* La2MgO4 (I4/mmm), +1.6% biaxial strain in the (001) plane: r2SCAN calculated minimum vertical band gap 3.108 eV
* MnFePtAl (F-43m): MACE-MPA-0 (machine-learned potential) cell volume per atom 14 Å³ per atom
* Bi2Te2Se, two-dimensional (2D) nanosheet: PBEsol+D3(BJ) calculated bandgap energy 0.9 eV
* Ta2W2Mo (I4mm): PBE lattice parameter a 3.223 angstrom, c lattice constant 16.18 angstrom, ρ 16.32 g/cm3, average nearest-neighbor distance 2.771 angstrom, shortest bond length from Ta to its first coordination sphere 2.791 angstrom, maximum first-shell Ta–neighbour separation r_max 3.234 angstrom